Calculated properties

With LDA, we obtain for Hf₀.₅Zr₀.₅O₂:Mg (Pca2₁, 6.25% cation-site substitution, 3.12% of O sites vacant for charge balance) ((001) film at 0% biaxial strain, one quasi-random Hf15Zr15Mg2O62 cell, uniform polarization reversal with the polar and spacer layers swapping roles) (remark: the same calculation in r2SCAN+rVV10 missed its lab check; real films switch at far lower fields) an intrinsic coercive field from the maximum slope of the switching path, forward of 8.4 MV/cm and an Ec,int from the path's maximum slope, backward direction of 1.4 MV/cm.
Calculations on wurtzite AlN with Zr on 6.25% of the cation sites and compensating vacancies on 2.08% of the cation sites ((0001) film at 0% biaxial strain, one quasi-random Al44Zr3N48 cell, uniform polarization reversal through the layered hexagonal structure) with LDA (remark: the same calculation in r2SCAN+rVV10 missed its lab check; real films switch at far lower fields) yield an intrinsic coercive field from the maximum slope of the switching path, forward of 28.8 MV/cm and an Ec,int from the path's maximum slope, backward direction of 28.9 MV/cm.
With r2SCAN, we obtain for wurtzite AlN with Mg on 25% of the cation sites and Zr on 25% of the cation sites, with the dopants confined to every second basal plane (stress-free, Al24Mg12Zr12N48 cell, uniform polarization reversal through the layered hexagonal structure) (remark: the same calculation in r2SCAN+rVV10 missed its lab check; real films switch at far lower fields) an intrinsic coercive field from the maximum slope of the switching path, forward of 12.1 MV/cm and an Ec,int from the path's maximum slope, backward direction of 12.2 MV/cm.
With PBEsol, we obtain for polar orthorhombic (Pca21) HfO2 with uncompensated vacancies on 3.12% of the O sites ((111) film at 0% biaxial strain, Hf32O62 cell, uniform polarization reversal with the polar and spacer layers swapping roles) (remark: the same calculation in r2SCAN+rVV10 missed its lab check; another path to the same state is lower; real films switch at far lower fields) an intrinsic coercive field from the maximum slope of the switching path, forward of 17.6 MV/cm and an Ec,int from the path's maximum slope, backward direction of 13.9 MV/cm.